First-principles data

Within transition-state theory on HSE06-D3(BJ)//r2SCAN+rVV10, the reaction OH* + ethanedithiol → C2H5S2* + H2O (ethanedithiol = 1,2-ethanedithiol) on amorphous SiO2 with 4.1 OH per nm² (1.45 nm² cell, gas at 10 Pa) (remark: r2SCAN+rVV10 missed its lab check on sticking probabilities; one patch of a glass that a learned potential made; the slab has a lower form) is found to have a Arrhenius activation energy of the reaction from the adsorbed state (250 °C) of 1.67 eV, a log10 of the rate constant of the reaction from the adsorbed state in s⁻¹ (250 °C) of -5.7, a log10 of the reverse rate constant in s⁻¹ (250 °C) of 1.6 and a log10 of the reaction probability per collision (250 °C) of -13.5.